crystal & case & theory & remark & thermochemical onset at 0 K [eV] \\
\hline
gas-phase dissociative electron attachment e⁻ + TaCl3(NMe2) → TaCl2(NMe2) + Cl⁻ & - & B2GP-PLYP-D3(BJ)//ωB97X-D3(BJ) & not checked against measurements; a ground state's spin is unsure & 1.14 \\
the gas-phase ion-pair formation e⁻ + Si(allyl)F3 → Si(allyl)F2⁺ + F⁻ + e⁻ & - & PBE0-D3(BJ)//ωB97X-D3(BJ) & not checked against measurements & 10.74 \\
gas-phase dissociative ionization e⁻ + tmeda → (CH3)2NCHCH2N(CH3)2 + H⁺ + 2 e⁻ & parent molecule: tetramethylethylenediamine & ωB97M-V//ωB97X-D3(BJ) & - & 17.21 \\
the gas-phase dissociative electron attachment e⁻ + GeClI3 → GeClI2 + I⁻ & - & ωB97M-V//ωB97X-D3(BJ) & not checked against measurements & -0.67 \\
gas-phase dissociative ionization e⁻ + As(NMe2) → As + NMe2⁺ + 2 e⁻ & - & B2GP-PLYP-D3(BJ)//ωB97X-D3(BJ) & not checked against measurements; a ground state's spin is unsure; the ion is taken intact, though it has a lower isomer & 11.03 \\
the gas-phase dissociative ionization e⁻ + ReO3Cl → ReO3 + Cl⁺ + 2 e⁻ & - & CCSD(T)//ωB97X-D3(BJ) & not checked against measurements; some of this molecule's thresholds have a large triples correction & 17.05 \\
gas-phase ion-pair formation e⁻ + Cu(allyl)2 → Cu(allyl)⁺ + allyl⁻ + e⁻ & - & r2SCAN-D4//ωB97X-D3(BJ) & not checked against measurements & 8.76 \\
gas-phase dissociative ionization e⁻ + CNMe → CH2NC + H⁺ + 2 e⁻ & parent molecule: methyl isocyanide & B2GP-PLYP-D3(BJ)//ωB97X-D3(BJ) & this method's mean absolute error is over its lab check's limit & 17.56 \\
gas-phase dissociative ionization e⁻ + CrMe2 → CrMe⁺ + CH3 + 2 e⁻ & - & r2SCAN-D4//ωB97X-D3(BJ) & not checked against measurements & 9.46 \\
the gas-phase dissociative electron attachment e⁻ + MoEt → Mo⁻ + C2H5 & - & ωB97M-V//ωB97X-D3(BJ) & not checked against measurements & 1.21 \\
gas-phase ion-pair formation e⁻ + Rh(EtCp) → Rh⁺ + EtCp⁻ + e⁻ & - & PBE0-D3(BJ)//ωB97X-D3(BJ) & not checked against measurements; an atom's spin-orbit lowering may be too small & 8.91 \\
the gas-phase dissociative electron attachment e⁻ + ZrCl2(OiPr) → ZrCl2 + OiPr⁻ & - & PBE0-D3(BJ)//ωB97X-D3(BJ) & not checked against measurements & 3.56 \\
electron-impact cracking of PO$_2$(OH) gas to PO$_2$⁺ + OH + 2e⁻ & - & r2SCAN-D4//ωB97X-D3(BJ) & not checked against measurements & 15.21 \\
gas-phase dissociative electron attachment e⁻ + SiMeF → SiMe⁻ + F & - & CCSD(T)//ωB97X-D3(BJ) & not checked against measurements & 5.48 \\
gas-phase ion-pair formation e⁻ + SiHMe2 → SiHMe⁺ + CH3⁻ + e⁻ & - & r2SCAN-D4//ωB97X-D3(BJ) & not checked against measurements & 11.08 \\
the gas-phase dissociative ionization e⁻ + InH2Me → InHMe + H⁺ + 2 e⁻ & - & ωB97M-V//ωB97X-D3(BJ) & not checked against measurements & 16.51 \\